Calculated properties

| Crystal | System | Theory | Mass density [g cm⁻³] | Average nearest-neighbor distance ⟨dNN⟩ [Å] | Shortest Al–neighbor distance in the first coordination shell [Å] | First-shell Al bond distance (max.) [Å] | Relative change in the (110) interplanar spacing [%] | lab value |
|---|---|---|---|---|---|---|---|---|
| B2 AlRh | -3% biaxial strain in the (110) plane | r2SCAN | 8.493 | 2.501 | 2.501 | 2.592 | 2.215 | unstrained AlRh (Pm-3m): density = 8.1 g/cm³ (X-ray) |